Computed values

| Crystal | System | Theory | Remark | Result |
|---|---|---|---|---|
| InP | indium-site antimony, zero net charge | HSE06 | from a small supercell, whose images affect the defect strongly | d(Sb–P) for the 4 closest P atoms 2.68 Å |
| cubic AlP | aluminum-site antimony, charge state +2 | HSE06 | - | d(Sb–P) for the 4 closest P atoms 2.49 Å; Sb–P stretching force constant for the 4 nearest P neighbors 7.7 eV/Å² |